* Q³ α-cristobalite SiO2(101) surface (4.9 SiOH nm⁻²), band of the C-H stretch of CH bonded to two C and Ru (4 modes per cell) at the reacting site before the step O-Ru(EtCp)* + N2H4 → O-Ru(NHNH2)* + EtCpH (earlier: Ru(EtCp)(dmpd) binds at O-H and loses dmpd as Hdmpd; dmpd = 2,4-dimethylpentadienyl), 1.6 nm² surface cell: rev-vdW-DF2 (remark: such values missed their lab check in r2SCAN+rVV10) intensity-weighted average harmonic wavenumber 3123 cm^-1